Computed values

* O₆SnSrZr₂ (space group Pmm2): DFT (PBEsol) volume 14.2 Å³ per atom
* F₈HgMg₃ (space group Pmmm): DFT (PBE) calculated smallest direct gap 3.139 eV
* Ni4AgCuSn2 (space group R-3m): DFT (PBE) formation energy per atom -0.09 eV per atom
* As₅Ga₃In₂ (space group I4̄m2), uniaxially strained by +0.75% along [110]: DFT (PBEsol) a 4.130 Å, lattice constant c 29.16 Å, D_calc 5.433 g/cc, average distance from each atom to its closest neighbor 2.501 Å, distance from gallium to the closest atom in its first coordination shell 2.473 Å, longest Ga–X distance (X = first-shell neighbor) 2.480 Å
* Tl2ZnSiS4 (space group C2/m): DFT (PBE) calculated smallest direct gap 1.229 eV
* VAl3O6 (space group R3): DFT (PBE) magnetization M 0.20 μB/atom
* orthorhombic MgN₂Si (space group Pna2₁), biaxial ε_∥ = -3%, (100) plane: SevenNet-0+D3(BJ) (machine-learned potential) energy difference ΔE with respect to the unstrained lattice 20.27 meV/atom, average in-plane stress (tensile positive) -10.37 GPa
* ZnGeSn2P4 (space group I-4): DFT (PBE) mean density of states in a window of roughly ±0.2 eV centred on E_F 0.464 states/eV per atom
* 2H-GaSb: DFT (PBEsol) volume 28.5 Å³ per atom
* Al₄As₄GaSb (space group R3m), biaxial ε_∥ = -2.4%, (0001) plane: DFT (r2SCAN) calculated band gap 0.58 eV
* CaO₄W (space group I4₁/a), biaxially strained by -3% in the (001) plane, cell otherwise fixed: DFT (PBE) electron effective mass 3.61 m_0
* Se₅TaV (space group I4mm), under 3 GPa: DFT (PBE) a 6.644 Å, lattice constant c 11.05 Å, D_calc 4.265 g/cc, average distance from each atom to its closest neighbor 2.315 Å, distance from vanadium to the closest atom in its first coordination shell 2.247 Å, longest V–X distance (X = first-shell neighbor) 2.344 Å
* Al₂BaMn₂O₆ (space group I4̄2m): PBE+U formation energy per atom -2.57 eV per atom
* AlAs₂Ga₂P (space group P3m1): DFT (PBE) calculated band gap 0.78 eV
* NbO₄Y (space group P4/nbm): DFT (PBE) (remark: doubtful: it includes the strain energy of another functional's geometry) formation energy per atom -3.16 eV per atom
* Br₃Cl₃Cs₂V (space group R3m), under 3 GPa: hybrid DFT (HSE06) magnetization M 0.11 μB/atom